- [PO(OH)₃] in water, tetrahedral configuration, multiplicity 1: B3LYP-D4/C-PCM with 12 explicit outer waters average phosphorus–oxo bond length 1.493 Å, mean bond length ⟨P–OH⟩ 1.568 Å, average number of H-bonds donated to outer-shell waters 3, mean number of H-bonds accepted by the solute from the outer waters 4.7